Simulation summary

compound; space group; method; lowest optical phonon frequency at Γ (imaginary shown as negative) [1/cm]
KHBr2; R-3m; BEEF-vdW; 52.98
Rh3PO7; R3m; SevenNet-0 (machine-learned potential); -55.78
CaAl2Po4; I422; PET-MAD-S 1.6 (machine-learned potential); 38.12
Co4PdNi; Cm; MACE-MPA-0 (machine-learned potential); 117.9